Computed values

SrTeO3·H2O [P2_1/c], (010)-oriented surface, outermost layer O, subsurface Te; r²SCAN+rVV10; ESS − EV (filled surface states): 0.20 eV; isotropic surface stress f (tensile positive): 0.5 N/m